Computed values

When substitutional barium on the hafnium site paired with substitutional barium on the hafnium site in monoclinic HfO<sub>2</sub> (charge -1, spin 1/2, about C1 symmetry, nucleus: Ba with 10 O at 2.32 to 3.31 Å, part of the defect, 2.45 Å from the atom with the most spin) is calculated with DD-PBE0 on HSE06 geometries (remark: this charge is never the stable one), the C<sub>Q</sub>(¹³⁷Ba) is -115 MHz and the spin density integrated over the atom's Voronoi cell is 0.022 electrons.
We ran ωB97M-V//ωB97X-D3(BJ) on the gas-phase silylation Zn(CH3)2 + Si2H6 → Zn(SiH3)(CH3) + SiH3CH3 (remark: not checked against measurements) and found that its Gibbs free energy change for the reaction at 400 °C and 1 bar is -40.0 kJ/mol.